Sn(100) in contact with SiO₂(001) (α-cristobalite type) by r²SCAN+rVV10 (remark: this method failed a lab check: a work of adhesion's change between two substrates) → interface separation energy 0.16 J m-2, work of adhesion Wad (at most 2γ_metal) 0.16 J m-2, equilibrium wetting angle θeq 137 °; vs lab value: Sn on SiO2: work of adhesion = 0.198 J/m² (1423 K, liquid metal, in high vacuum, sessile drop)
Ga4AlSb5 in R3m by r²SCAN+rVV10 → single-axis rms displacement u_rms (Ga, 0 K) 0.045 Å, single-axis rms displacement u_rms (Al, 0 K) 0.054 Å, single-axis rms displacement u_rms (Sb, 0 K) 0.039 Å
La₇TcCl₁₂ in R3̄, no. 148 by r²SCAN+rVV10 → heat of formation -2.27 eV per atom
CaAl₂Sb₂O₇ in R32, no. 155 by r²SCAN → rms displacement of Ca along c at 298 K 0.093 Å, 298 K rms displacement ⟨u_⊥c²⟩^(1/2) of calcium atoms 0.094 Å, rms displacement of Al along c at 298 K 0.091 Å, 298 K rms displacement ⟨u_⊥c²⟩^(1/2) of aluminum atoms 0.081 Å, rms displacement of Sb along c at 298 K 0.086 Å, 298 K rms displacement ⟨u_⊥c²⟩^(1/2) of antimony atoms 0.087 Å
LaIrGa in P63/mmc by r²SCAN → Vzz(Ir) 31.7 ×10²¹ V/m², Ir-site field-gradient asymmetry parameter 0.00
RbLi₂Ga₂(BO₃)₃ in P2/c, no. 13, at 600 K by r²SCAN → lattice thermal conductivity (kL) 1.4 W/(m K), isotopically pure lattice thermal conductivity 1.4 W/(m K), lattice thermal conductivity including grain-boundary scattering (100 nm grains) 1.3 W/(m K), lattice thermal diffusivity (D_lat) 0.46 mm²/s, heat-capacity-weighted mean anharmonic linewidth relative to frequency (%) 4.4
Cu₂HgSiTe₂S₂ in C2, no. 5 by GW (G0W0@r²SCAN) → calculated VBM–CBM gap 0.96 eV
Ti₂AuAl in P4/mmm, no. 123 by r²SCAN → magnitude of the Au quadrupole coupling constant 362 MHz, highest Au NQR frequency 181 MHz